With r²SCAN+rVV10 and r²SCAN, we obtain for Si2Se3S (Cm) a frequency of the most intense Raman mode of 297 1/cm, a percentage of the total Raman spectral area in the strongest line of 37, a scattering efficiency of the strongest Raman line of 1000 ×10⁻⁹ per cm per sr, a total Raman scattering efficiency S of 2700 ×10⁻⁹ per cm per sr and an average electronic dielectric constant of 4.55.